Computed values

formula & symmetry & system & method & remark & result \\
\hline
V$_{3}$MoC$_{4}$ & P4/mmm, tetragonal & - & DFT-LDA & - & density of states within about 0.2 eV of the Fermi level 0.555 states/eV per atom \\
Co$_{4}$Ga$_{3}$Sn & P4/mmm, tetragonal & [100] axis strained uniaxially by -1.5% & MS0 & - & density of states within about 0.2 eV of the Fermi level 0.385 states/eV per atom \\
LaPtPd2Ga2 & Cmmm & -2.4% biaxial strain in the (010) plane & r2SCAN meta-GGA & - & density of states within about 0.2 eV of the Fermi level 0.471 states/eV per atom; energy relative to the unstrained cell 17.84 meV/atom; mean in-plane stress, positive in tension -6.620 GPa \\
AlW$_{7}$ & P4/mmm, tetragonal & - & MS-PBEl & - & density of states within about 0.2 eV of the Fermi level 0.567 states/eV per atom \\
Fe$_{2}$Si & P$\bar{3}$m1, trigonal & - & MS1 & doubtful & density of states within about 0.2 eV of the Fermi level 0.254 states/eV per atom; spin polarisation near the Fermi level 96.95 %; largest spin moment on one atom 2.668 μB \\
L12 ZrPt3 & Pm-3m & - & DFT (PBEsol) & - & density of states within about 0.2 eV of the Fermi level 0.163 states/eV per atom; mean Fermi velocity 3.781 10⁵ m/s; shear modulus (Hill average) 119.2 GPa; Young's modulus (Hill average) 308.9 GPa; elastic constant C11 378.7 GPa; elastic constant C12 187.8 GPa \\
Mg$_{3}$Cu$_{4}$Sn & I4/mmm, tetragonal & - & DFT (PBEsol) & - & density of states within about 0.2 eV of the Fermi level 0.254 states/eV per atom \\
SnS & Amm2, orthorhombic & - & EV93 & - & density of states within about 0.2 eV of the Fermi level 0.043 states/eV per atom \\
Fe$_{2}$PtPdNi$_{4}$ & P4/mmm, tetragonal & - & r2SCAN meta-GGA & - & density of states within about 0.2 eV of the Fermi level 0.565 states/eV per atom; spin polarisation near the Fermi level -54.22 %; largest spin moment on one atom 3.382 μB; orbital moment of the most magnetic element 0.067 μB \\
IrCo5Ni4 & P3m1 & - & r2SCAN meta-GGA & - & density of states within about 0.2 eV of the Fermi level 0.821 states/eV per atom; spin polarisation near the Fermi level -58.32 %; largest spin moment on one atom 1.999 μB \\
NpPt & Cmcm, orthorhombic & under biaxial strain of +3% in the (001) plane, other dimensions fixed & r2SCAN meta-GGA & - & density of states within about 0.2 eV of the Fermi level 0.854 states/eV per atom; mean Fermi velocity 4.012 10⁵ m/s; spin polarisation near the Fermi level 34.48 %; largest spin moment on one atom 3.747 μB; energy relative to the unstrained cell 25.45 meV/atom; mean in-plane stress, positive in tension 5.494 GPa \\
CrPt$_{5}$ & P4/mmm, tetragonal & - & DFT-LDA & - & density of states within about 0.2 eV of the Fermi level 1.272 states/eV per atom; largest spin moment on one atom 0.000 μB \\